DFT results

Within PBEsol0, cubic perovskite TiBaO3 (under +1.12% shear between [001] and [110]) is found to have a theoretical smallest direct gap of 3.797 eV. In the lab, unstrained TiBaO3 (Pm-3m) shows a band gap of 3.41 eV (thermal gap from high-temperature equilibrium conductivity (above 600 C), conductivity minimum vs PO2).
Within optB88-vdW, Bi2Sb2SeTe5 in R3m (remark: doubtful: the gap is so narrow that the bands may be crossed or inverted) is found to have a theoretical smallest direct gap of 0.083 eV.